Calculated properties

We ran r2SCAN meta-GGA on SrAg$_{2}$ZrF$_{8}$ (I4/mmm, No. 139) and found that its ΔE$_{f}$ is -3.12 eV per atom.
When Pd$_{2}$AuHg (I4/mmm, No. 139) is calculated with r2SCAN meta-GGA, the ΔE$_{f}$ is -0.21 eV per atom.
We ran r2SCAN meta-GGA on KAlF$_{4}$ (P2$_{1}$/c, No. 14) and found that its ΔE$_{f}$ is -3.65 eV per atom.
We ran r2SCAN+rVV10 on Ac$_{2}$O$_{2}$Te (I4/mmm, No. 139) and found that its ΔE$_{f}$ is -3.32 eV per atom.
We ran r2SCAN meta-GGA on CaIn$_{2}$ (Imma, No. 74) and found that its ΔE$_{f}$ is -0.53 eV per atom.
When Cs$_{2}$YAcS$_{4}$ (R-3m, No. 166) is calculated with r2SCAN meta-GGA, the ΔE$_{f}$ is -2.13 eV per atom.
When Fe$_{3}$Sn$_{2}$Ge (P6/mmm, No. 191) is calculated with r2SCAN meta-GGA, the ΔE$_{f}$ is 0.07 eV per atom.
We ran HSE06 hybrid DFT on KTl2InF6 (Fm-3m) and found that its ΔE$_{f}$ is -2.38 eV per atom.
When Ba2TiSnO6 (Fm-3m) is calculated with HSE06 hybrid DFT, the ΔE$_{f}$ is -2.74 eV per atom.
When CsAuZn$_{2}$ (R3m, No. 160) is calculated with r2SCAN+rVV10, the ΔE$_{f}$ is -0.20 eV per atom.
We ran r2SCAN meta-GGA on Sn$_{3}$SeS$_{2}$ (P3$_{1}$, No. 144) and found that its ΔE$_{f}$ is -0.40 eV per atom.
When SrRh$_{2}$O$_{4}$ (P2$_{1}$/m, No. 11) is calculated with r2SCAN meta-GGA, the ΔE$_{f}$ is -1.60 eV per atom.